GGA-PBEsol gives Pb$_{2}$CdSnTe$_{4}$ (Imma) (Imma order with 62% unlike pairs) (remark: doubtful) a density of states within about 0.4 eV of the Fermi level of 0.153 states/eV per atom. OFR2 predicts that Ni2Co3RuSi4 (Fmm2) has a density of states within about 0.4 eV of the Fermi level of 0.661 states/eV per atom. HSE06 hybrid DFT gives Sc$_{6}$Ru$_{3}$Ir$_{2}$ (Immm) a density of states within about 0.4 eV of the Fermi level of 0.432 states/eV per atom. GGA-PBEsol gives BaNi$_{4}$O$_{7}$ (P6$_{3}$/m) a density of states within about 0.4 eV of the Fermi level of 0.495 states/eV per atom, a spin polarisation near the Fermi level of -37.14 % and a largest spin moment on one atom of 1.323 μB. GGA-PBEsol gives Ti3Ru3IrPt2Sn3 (Imm2) (+1.5% uniaxial strain along [100]) (remark: doubtful: the average over energy may be far from the value at the Fermi level itself, and can even change the other way) a density of states within about 0.4 eV of the Fermi level of 0.399 states/eV per atom. mBEEF predicts that HfZrTi$_{6}$N$_{8}$ (Fmmm) has a density of states within about 0.4 eV of the Fermi level of 0.399 states/eV per atom. optPBE-vdW gives In$_{2}$Al$_{4}$N$_{5}$As (P3m1) (on the lattice of Ga2Al4N5As) a density of states within about 0.4 eV of the Fermi level of 0.105 states/eV per atom. GGA-PBEsol gives PdRu$_{6}$Sn$_{4}$ (P3m1) a density of states within about 0.4 eV of the Fermi level of 0.998 states/eV per atom, a spin polarisation near the Fermi level of -4.75 % and a largest spin moment on one atom of 0.516 μB. HSE06+D3(BJ) predicts that WVS3Se (#156) has a density of states within about 0.4 eV of the Fermi level of 0.064 states/eV per atom, a spin polarisation near the Fermi level of 34.33 % and a largest spin moment on one atom of 1.130 μB. r2SCAN+SOC gives SrAg$_{3}$ (Pnma) a density of states within about 0.4 eV of the Fermi level of 0.378 states/eV per atom and an energy relative to the R-3m structure of -26.66 meV/atom. GGA-PBEsol predicts that Fe$_{3}$Si$_{4}$ (C2/m) (no spin) has a density of states within about 0.4 eV of the Fermi level of 0.881 states/eV per atom and an energy relative to the ferromagnetic start of 0.78 meV per Fe atom. rev-vdW-DF2 predicts that Ag$_{8}$InSn$_{2}$ (C2/m) has a density of states within about 0.4 eV of the Fermi level of 0.299 states/eV per atom. r2SCAN meta-GGA predicts that Mn$_{2}$Hg$_{5}$Ga (Pbam) (remark: not the ground state; doubtful: the cells may differ in a second way, such as a distortion that only some of them made, so their differences needn't come from the stated change) has a density of states within about 0.4 eV of the Fermi level of 0.456 states/eV per atom and a largest spin moment on one atom of 4.168 μB. r2SCAN meta-GGA predicts that Nb$_{2}$MoIr$_{3}$Co$_{6}$ (Pmmm) (+2.4% biaxial strain in the (001) plane) has a density of states within about 0.4 eV of the Fermi level of 0.683 states/eV per atom, a spin polarisation near the Fermi level of -29.21 % and a largest spin moment on one atom of 1.354 μB. vdW-DF-cx predicts that Mn$_{3}$Pd$_{7}$ (C2/m) (spins ferromagnetic) has a density of states within about 0.4 eV of the Fermi level of 0.851 states/eV per atom, a spin polarisation near the Fermi level of 22.15 % and a largest spin moment on one atom of 3.860 μB. GGA-PBEsol predicts that Ni$_{3}$GeSe$_{4}$ (Pmm2) has a density of states within about 0.4 eV of the Fermi level of 0.758 states/eV per atom and an energy relative to the I-42m order of 23.77 meV/atom. r2SCAN meta-GGA predicts that Ti$_{2}$NbMoCo$_{4}$Al$_{4}$ (Cm) has a density of states within about 0.4 eV of the Fermi level of 0.631 states/eV per atom. r2SCAN+D3(BJ) gives TiNb$_{2}$MoS$_{8}$ (Imm2) (at 1 GPa) a density of states within about 0.4 eV of the Fermi level of 0.610 states/eV per atom. GGA-PBEsol gives LiTi2PbO6 (C2/c) a density of states within about 0.4 eV of the Fermi level of 0.185 states/eV per atom. rev-vdW-DF2 gives ZrMo$_{3}$Se$_{2}$Te$_{6}$ (P3m1) a density of states within about 0.4 eV of the Fermi level of 0.319 states/eV per atom. r2SCAN+rVV10 gives Cr2Ga2S5 (P63/mmc) a density of states within about 0.4 eV of the Fermi level of 0.347 states/eV per atom, a spin polarisation near the Fermi level of 72.02 % and a largest spin moment on one atom of 3.739 μB. BEEF-vdW gives Magnéli phase Ti$_{9}$O$_{17}$ (+2% biaxial strain in the (010) plane, other dimensions held) a density of states within about 0.4 eV of the Fermi level of 0.587 states/eV per atom. HLE17 gives V$_{2}$Sn$_{3}$Se$_{10}$ (P$\bar{3}$m1) a density of states within about 0.4 eV of the Fermi level of 0.428 states/eV per atom, a spin polarisation near the Fermi level of 71.61 % and a largest spin moment on one atom of 2.186 μB. HLE17 gives AlBNAs (P3m1) (on the lattice of AlBNP) a density of states within about 0.4 eV of the Fermi level of 0.179 states/eV per atom. HSE06 hybrid DFT gives Sn2Si4C5Ge (Pmm2) (at 10 GPa) a density of states within about 0.4 eV of the Fermi level of 0.067 states/eV per atom. r2SCAN meta-GGA gives Sc$_{8}$AsP$_{5}$Se$_{2}$ (Immm) a density of states within about 0.4 eV of the Fermi level of 0.253 states/eV per atom. GGA-PBEsol predicts that V$_{11}$Ni (Immm) has a density of states within about 0.4 eV of the Fermi level of 1.229 states/eV per atom, a shear modulus (Hill average) of 47.56 GPa, a Young's modulus (Hill average) of 132.3 GPa, a Poisson's ratio (Hill average) of 0.391, a longitudinal speed of sound in a polycrystal of 6.258 km/s and a transverse speed of sound in a polycrystal of 2.652 km/s. r2SCAN meta-GGA gives FeCdGa$_{5}$ (Ama2) a density of states within about 0.4 eV of the Fermi level of 0.368 states/eV per atom. GGA-PBEsol gives Zr$_{2}$MnIr$_{2}$CuAl$_{2}$ (Fmm2) (+1.5% biaxial strain in the (100) plane) a density of states within about 0.4 eV of the Fermi level of 0.535 states/eV per atom, an energy relative to the unstrained cell of 6.164 meV/atom and a mean in-plane stress, positive in tension of 4.422 GPa. mTASK predicts that Mg$_{8}$Pd$_{2}$Ag$_{4}$SnSi (C2/m) (at 9 GPa) has a density of states within about 0.4 eV of the Fermi level of 0.226 states/eV per atom. GGA-PBEsol predicts that Fe13Ni (Amm2) (remark: doubtful) has a density of states within about 0.4 eV of the Fermi level of 1.197 states/eV per atom, a spin polarisation near the Fermi level of 5.17 % and a largest spin moment on one atom of 1.592 μB. DFT-LDA predicts that Mn$_{2}$Hf$_{2}$CSi$_{2}$ (I4/mmm) (spins ferromagnetic) has a density of states within about 0.4 eV of the Fermi level of 0.731 states/eV per atom, a spin polarisation near the Fermi level of -12.55 % and a largest spin moment on one atom of 0.668 μB.